Li4PdCdGa2 (R3m) was studied in PET-OMAD-S (machine-learned potential), where its ΔHf equals -0.42 eV per atom.
Within SevenNet-0 (machine-learned potential), tetragonal Ge1 Mo1 Si7 W3 (I4mm) is found to have a bulk elastic modulus of 201 GPa.
orthorhombic BiNiO3 (Pnma) (ε_biax = +3% in the (001) plane) was studied in LDA, where its average volume per atom equals 10.9 Å^3/atom.
Within LDA, tetragonal ordered CdS0.5Te0.5 (P-4m2) (remark: without LO-TO splitting) is found to have an ω_max(Γ) of 270 cm^-1.